According to r²SCAN ΔSCF on r²SCAN+rVV10 geometries, an O atom (bonded to C and Ti, and to Mo of the surface; one of 4 alike) of intact adsorbed Ti(OMe)4 on clean Mo(110) surface (areal coverage of 0.89 per square nanometer) (remark: its lab check passed, but had no case like this) has an O 1s binding energy (referenced to the Fermi level, calibrated to one measured line) of 531.55 eV.